bixbyite indium oxide [Ia-3, No. 206], indium-site vacancy (V_In), charge -2, spin 1/2, on the In site with 6 O at a mean 2.19 Å, about C1 symmetry, nucleus: In with 6 O at 2.15 to 2.20 Å, 2.2 Å from the atom with the most spin | HSE (remark: this charge is never the stable one; the isotropic part lacks core polarization) | A(¹¹⁵In) principal value (smallest in magnitude) -161 MHz | intermediate-magnitude principal value of the ¹¹⁵In hyperfine tensor -162 MHz | largest-magnitude principal component of the indium-115 hyperfine interaction -163 MHz